amorphous InGaZnO_x (In/Ga/Zn molar ratio 1/1/4), O atom (bonded to 1 In, 1 Ga and 2 Zn; 3.16 Å from the defect) at an O vacancy with one H 2.1 Å away (charge -1; as H on metal; the missing O was bonded to 1 Ga and 2 Zn; the metals nearest to the vacant site are Ga at 1.5 Å, Zn at 1.6 Å, Zn at 1.9 Å, Ga at 3.3 Å and Zn at 3.4 Å) by r²SCAN (remark: not checked against measurements; a learned potential made the glass; it may ionize in a larger cell; metals trap two of the electrons, and in HSE06 such forms are almost never as stable as charge +1; without the cell's charged background, about 0.2 eV higher per unit of positive charge; with the core hole its sign may differ) => initial-state O 1s core-level shift (CLS) from the mean O binding energy in the defect-free film -0.29 eV, initial-state O 1s core-level shift (CLS) from the same atom's binding energy in the pristine structure 0.04 eV
the gas-phase dissociative electron attachment e⁻ + Y(OH)(OiPr)2 → Y(OiPr)2⁻ + OH by B2GP-PLYP-D3(BJ)//ωB97X-D3(BJ) (remark: not checked against measurements) => E$_{th}$ (thermochemical, 0 K) 4.45 eV
amorphous InGaZnO_x (In/Ga/Zn molar ratio 2/3/1), In atom (bonded to 5 O; 2.20 Å from the defect) at an O vacancy (charge +2; the missing O was bonded to 3 In; nearest metals In at 2.2 Å, In at 2.4 Å, In at 2.7 Å, Ga at 2.8 Å and Zn at 3.3 Å) by r²SCAN (remark: not checked against measurements; a learned potential made the glass; without the cell's charged background, about 0.2 eV higher per unit of positive charge; with the core hole its sign may differ) => initial-state In 1s core-level shift (CLS) from the mean In binding energy in the defect-free film 0.29 eV, initial-state In 1s core-level shift (CLS) from the same atom's binding energy in the pristine structure 0.57 eV
fluorinated monoclinic HfO2(-111), with 18.3 F per nm², reaction HfCl* + F* + HCl(g) → HfCl2* + HF(g) at a top Hf atom (originally bonded to 6 F; already out on the surface, 6.3 Å from its lattice site), in a rebuilt form of the surface, 1.31 nm² cell by ωB97M-V//r2SCAN+rVV10 (remark: not checked against measurements; the surface has many rebuilt forms, and lower ones may exist; the surface is metastable, as it has a lower form) => reaction energy of the ligand's uptake 0.23 eV
amorphous SiO2 with 4.1 OH per nm², band of the symmetric Si-Cl stretch of Cl bonded to Si (mixed with the skeletal bend at Si bonded to two Cl, O and Si; Si-Si stretch of Si bonded to three Cl and Si; the lower in wavenumber of 2 such; one mode per cell) at the reacting site after the step O-H* + Si2Cl6 → O-Si(SiCl3)Cl2* + HCl (SiCl3 = trichlorosilyl), 1.5 nm² cell by GGA-PBEsol (remark: not checked against measurements; one small patch, and a learned potential made the glass; the product may have lower forms; less sure, as it couples to atoms that were held) => IR intensity per cell with the field normal to the surface 1.2 km/mol
gallium zinc oxide (amorphous, 1 Ga per 2 Zn), Ga atom (bonded to 4 O at 1.84 to 1.91 Å), melt-quench model no. 5, without defects by r²SCAN (remark: such values missed their lab check; a learned potential made the glass; the sign means little, as η is near 1) => NQCC C_Q for Ga-71 15.2 MHz, EFG asymmetry parameter η 0.97
m-HfO$_{2}$(-111) fluorinated to 18.3 F atoms/nm², one impact of a neutral 50 eV Ar atom, incident along the normal, on a line that passes 1.88 Å from F 1.8 Å above the top and 1.18 Å from F 1.2 Å above the top, slab at 0 K, at the moment of the greatest force on the projectile by PBEsol on r2SCAN geometries (remark: not checked against measurements; one trajectory, not a mean) => E$_{pot}$ relative to the resting slab plus the isolated projectile 17.54 eV
initially bare Pd(111), after adsorbing 3.8 O per nm², 0.79 nm² cell by r2SCAN+rVV10 (remark: its electronic state is in doubt; r2SCAN+rVV10's magnetism here may be an artefact) => number of broken back bonds per cell 0
amorphous Si2N2O with 1.7 NH2, 3.4 OH and 3.4 NH per nm², surface Si atom (bonded to 2 O and N, and to C of the adsorbate; 1.7 Å below the adsorbate-free surface's top heavy atom) beside reacted CO (turned into CH2NO (with NH2 from the slab, on Si)), coverage 0.85 per nm² by PBEsol ΔSCF on r2SCAN+rVV10 geometries (remark: its lab check passed, but had no case like this; one small patch, and a learned potential made the glass; the surface is metastable, as it has a lower form; other products may be lower) => Si 2p3/2 core-level binding energy (CLBE, from the surface's pre-adsorption vacuum level, aligned to one measured peak) 106.67 eV, Si 2p3/2 binding energy shift relative to the substrate peak 0.21 eV
amorphous InGaZnO_x (In/Ga/Zn molar ratio 1/2/1), In atom (bonded to 6 O at 2.04 to 2.37 Å), melt-quench model no. 8, without defects by HSE06 on r2SCAN geometries (remark: such values missed their lab check, which had only other elements; a learned potential made the glass) => QCC C_Q for In-115 -371 MHz
anatase TiO$_{2}$ (#141), nitrogen replacing oxygen (NO), net spin moment: 1 μB for charge +4, 2 μB for charge +3, metastable defect configuration for charge +4 by DD-r2SCAN (remark: it has rearranged away from the named sites; one charge is never the lowest (negative U); the host also self-traps holes; such values missed their lab check) => vertical luminescence energy for valence-band hole capture, initial defect charge +3 0.08 eV
Si (Fd-3m), cleavage through a sheet of Sb on Si sites in the (100) plane, 1.69 Sb per nm² or 1 per 4 primitive cells of the plane, neutral cell, cut between atomic planes 1.36 Å apart by r2SCAN+rVV10 on r2SCAN geometries (remark: not checked against measurements) => rigid ΔW$_{sep}$ per Sb atom (doped minus pure crystal) -3.05 eV, critical stress σ$_{c}$ for rigid cleavage, estimated at the r²SCAN peak-stress opening 31.8 GPa, relative change in maximum cleavage stress with respect to the pristine crystal, estimated at the separation where the r²SCAN traction peaks -6.2 %
cubic BAs (#216), chromium replacing boron (CrB), total spin moment of 2 μB in the +1 charge state and 3 μB in the 0 charge state by HSE (remark: may be a broken-symmetry spin state; such values missed their lab check) => Franck–Condon shift d$_{FC}$ in charge state +1, from the geometry of charge state 0 0.20 eV, S (q = +1, from the q = 0 geometry) 13, 1D effective phonon energy ħΩ, charge +1, +1/0 CCD 15 meV, Franck–Condon shift d$_{FC}$ in charge state 0, from the geometry of charge state +1 0.20 eV, S (q = 0, from the q = +1 geometry) 13, 1D effective phonon energy ħΩ, charge 0, +1/0 CCD 15 meV
heavily Mg-doped InAlP$_{2}$ (P-4m2) with 6.25% substitution on the Al sublattice (6.8×10²⁰ cm⁻³), atomically ordered alloy, neutral dopants on a regular lattice, r2SCAN cell of the dopant-free crystal by r²SCAN (remark: not checked against measurements) => average linear lattice strain if the cell were allowed to relax 0.183 %, eigenstrain along the c axis 0.239 %, strain normal to the c axis if the cell were allowed to relax 0.155 %, solute lattice expansion coefficient (linear strain per solute number density) 2.69 Å^3, computed lattice-strain component of ΔE$_{g}$ upon doping 0.007 eV
reaction Al(CH3CH(CH2)CH3)(Me-amd)* → Al(CH3CH(CH2)CH3)* + Me-amd* on Al-terminated NiAl(100), Me-amd: N,N'-dimethylacetamidinate by rev-vdW-DF2 (remark: this method puts whole depositions too far uphill) => reaction energy for separately adsorbed reactants and products -0.15 eV
thermal ALD of RuAl on Al/Ru-terminated RuAl(110) from Ru(acac)3, then Al(C2H5)3, doses: 10 Pa for 2 s then 100 Pa for 10 s, with 5 s purges, acac: acetylacetonate by a mean-field microkinetic model on r2SCAN+rVV10//rev-vdW-DF2 (worse than guessing on published processes) (remark: this model missed its lab check; the precursor already loosens a ligand as it lands; the model has no sink for the precursor's carbon, so any that stays limits growth; the slab's lower magnetic state isn't used; no growth of RuAl, with solid Al2O3 favoured; that may be false, as this functional puts deposition too far uphill; the co-reactant alone keeps depositing its own metal; not yet steady) => net Al growth per cycle at 300 °C 0.024 atoms/nm², net Ru growth per cycle at 300 °C 0.00 atoms/nm²
3C-SiC, manganese replacing silicon (MnSi), 3C polytype, charge +1, spin 1, about Td symmetry, nucleus: Mn with 4 C at 1.92 Å, part of the defect and with the most spin by r2SCAN on HSE06 geometries (remark: transition-metal guests' couplings missed their lab check; may be spin-contaminated; the orbital term is left out, and may be large) => ⁵⁵Mn Fermi contact parameter -27.5 MHz, uniaxial hyperfine parameter b of manganese-55 (defined by A∥ = a + 2b) 0.00 MHz
interstitial H near the interface of Al2O3 on In0.5Ga0.5As(110), 0.1 Å into the In0.5Ga0.5As from interface 2, the lower (110) face of In0.5Ga0.5As against Al2O3, bonded to 1 As at charge +1, bonded to 1 Ga at charge -1 by HISS (remark: one site in one model; one charge is only metastable; its depth differs with its charge; the same calculation in HSE06 missed its lab check) => (+1/0) charge transition level above the VBM of In$_{0.5}$Ga$_{0.5}$As 1.33 eV
amorphous InGaZnO_x (In/Ga/Zn molar ratio 2/1/3), In atom (bonded to 6 O; 3.53 Å from the defect) at an O vacancy holding one H (charge -1; as H on metal; the missing O was bonded to 2 In, 1 Ga and 1 Zn; nearest metals In at 1.8 Å, In at 2.2 Å, Ga at 2.4 Å, Zn at 2.8 Å and Zn at 3.4 Å) by r²SCAN (remark: such values missed their lab check, which had only other elements; a learned potential made the glass; it may ionize in a larger cell; metals trap two of the electrons, and in HSE06 such forms are almost never as stable as charge +1; includes a lasting rearrangement of the glass) => QCC C_Q for In-115 -275 MHz, EFG asymmetry parameter η 0.15
amorphous Ga-Zn oxide (Ga:Zn = 5:1), Ga atom (bonded to 4 O at 1.83 to 1.86 Å), defect-free, quenched sample 4 by r²SCAN (remark: such values missed their lab check; a learned potential made the glass) => NQCC C_Q for Ga-71 9.1 MHz, EFG asymmetry parameter η 0.31
vacancy-compensated Mg-doped Pca2₁ Hf$_{0.5}$Zr$_{0.5}$O$_{2}$, Mg on 3.12% of cation sites and vacancies on 1.56% of O sites, Zr$_{16}$Hf$_{15}$MgO$_{63}$ SQS (one configuration), (001) film strained biaxially by +3%, collective polarization reversal with role reversal of polar and spacer layers by HSE06 on r2SCAN+rVV10 geometries (remark: not checked against measurements; the path passes a structure below both polar states; may be too low, as this method's own top may lie elsewhere) => switching barrier E$_{b}$ 3.4 meV per formula unit
O at the Σ9 (114)[1-10] symmetric tilt boundary in body-centred cubic W, interstitial site, solute coverage 2.35 atoms/nm² by PBEsol+SOC + Landauer transport (remark: the same calculation in r2SCAN missed its lab check on pure metals' clean boundaries; the functionals differ widely on the added resistance; may not be converged) => ΔRA relative to the clean boundary 0.010 fΩ m², Sharvin-corrected specific resistance 1.61 fΩ m², mean electron reflection probability 56.4 %, Landauer–Büttiker conductance per unit area 0.3515 ×10¹⁵ S/m²
wurtzite GaN (#186), boron replacing nitrogen (BN), charge state -1, 1 unpaired electron, free-carrier scattering neglected, defect concentration 1×10²⁰ cm⁻³, directionally averaged by r2SCAN + T-matrix and Boltzmann transport (remark: this method missed its lab check on dopants that give free carriers; the defect's scattering is probably a little low; leaves out scattering by the defect's spin or reorientation; the change in the bonds probably reaches beyond the atoms calculated) => phonon thermal conductivity at 300 K with defect-induced force-constant changes but no mass difference 102 W m⁻¹ K⁻¹
Zr on W's site in amorphous W50Si20N30, mean over sites by PBEsol on r2SCAN geometries (remark: not checked against measurements; a learned potential made the glass; some hops differ from the host atom's; sites were chosen for an easy hop of the host's atom) => binding energy to a neighboring W vacancy (positive = attractive) 0.63 eV
clean Cu(111) surface, surface Cu atom (bonded to 9 Cu, and to C of the adsorbate; level with the adsorbate-free surface's top heavy atom) beside the adsorbed product of the step C5H5* → C5H4* + H* (earlier: Cp is adsorbed alone), surface coverage 1.14 nm⁻² by r2SCAN on r2SCAN+rVV10 geometries (remark: the product may have lower forms) => atoms-in-molecules (AIM) charge on Cu in the ground state 0.14 e, Cu Bader charge (core-hole state, incl. hole charge) 0.63 e
β-Si$_{3}$N$_{4}$(0001) with surface group densities of 6.0 nm⁻² for NH$_{2}$ and 6.0 nm⁻² for NH, etch step (*N)2SiF2 + HCl(g) + H2O(g) → (*N)SiClF2 + *NH + H2O(g) (HCl breaking the Si-N back bond, with H2O as the proton's relay; once the site has reacted with 1 HF; the site also has a dative bond to *NH2), simulation box with 1.50 nm² in-plane area by RPBE//r2SCAN+rVV10 (remark: not checked against measurements) => E(separated products) − E(separated reactants) 0.43 eV
gallium zinc oxide (amorphous, 1 Ga per 5 Zn), Zn atom (bonded to 4 O; 3.67 Å from the defect) at an O vacancy holding two H (charge 0; as two H on metals; the missing O was bonded to 4 Zn; nearest metals Zn at 2.0 Å, Zn at 2.1 Å, Zn at 2.4 Å, Zn at 2.8 Å and Zn at 2.9 Å) by LAK on r2SCAN geometries (remark: such values missed their lab check; a learned potential made the glass; includes a lasting rearrangement of the glass) => ⁶⁷Zn quadrupolar coupling constant C_Q 20.6 MHz
indium zinc oxide (amorphous, 1 In per 2 Zn), Zn atom (bonded to 4 O; 2.91 Å from the defect) at an O vacancy (charge +2; the missing O was bonded to 1 In and 3 Zn; nearest metals Zn at 2.1 Å, Zn at 2.3 Å, In at 2.6 Å, Zn at 2.9 Å and Zn at 2.9 Å) by r²SCAN (remark: not checked against measurements; a learned potential made the glass; without the cell's charged background, about 0.2 eV higher per unit of positive charge; with the core hole its sign may differ) => initial-state Zn 1s core-level shift (CLS) from the mean Zn binding energy in the defect-free film 0.31 eV, initial-state Zn 1s core-level shift (CLS) from the same atom's binding energy in the pristine structure 0.20 eV
the aqueous cleavage of the Sn-O bond of SnF3-OSn(OH)3 (a cluster model of SnO2) by F⁻, 3 further explicit waters, etchant at 1 mol/L, a path on which the metal first binds the new group by ωB97M-V/SMD//B3LYP-D4 (remark: this method missed its lab check; no saddle was found, so a constrained structure stands in for it; includes the metal's uptake of water; the metal may hold too few waters; forms with a further bridge, which can be much lower, were left out) => ΔG(isolated reactants → transition state 2) for cleavage of the Sn–O bond at 25 °C -125.4 kJ mol⁻¹
aqueous-phase silicon–germanium bond oxidation of Si(GeH$_{3}$)$_{2}$(OH)-GeH$_{3}$ (a model cluster for SiGe) with H$_{2}$O$_{2}$ as the oxidant and F⁻ present, nonconcerted oxidation, 3 additional explicit H₂O, 1 M preformed etchant complex by PBE0-D3(BJ)/SMD//B3LYP-D4 (remark: this method missed its lab check; the change with temperature is unreliable; ωB97M-V's barriers for Ge and SiGe are far above those from measured etch rates) => log10(k$_{Eyring}$/s⁻¹) per bond at 80 °C with 1 mol/L pre-associated etchant 1.0
shorted metal-ferroelectric-metal structure of Pca2_1 Hf$_{0.5}$Zr$_{0.5}$O$_{2}$(001) with Mo(110) as top and bottom electrodes, 8 cation planes thick, ordered alloy, bcc Mo strained to fit the film, abrupt single-domain model, polarization counted from cubic fluorite, with 1 O added for each outermost cation at its top interface, at the bottom electrode by PBEsol on r2SCAN+rVV10 geometries (remark: the same calculation in r2SCAN+rVV10 missed its lab check; includes any change in the interface's bonding) => ferroelectric modulation of the electron barrier height (polarisation away from minus towards the electrode) 0.08 eV
hexagonal La$_{2}$O$_{3}$, aluminum-hydrogen pair (Al$_{La}$–H$_{i}$), charge 0, spin 1/2, about C1 symmetry, nucleus: La with 7 O at 2.33 to 2.76 Å, 6.75 Å from the atom with the most spin by HSE (remark: this charge is never the stable one; the cell is far too small for this state) => ∫(ρ↑ − ρ↓) dV over the atom's Voronoi cell 0.005 electrons, d-orbital spin population in the atom's PAW sphere 0.002 electrons, atomic f spin population ρ$_{f}$ (PAW sphere) 0.002 electrons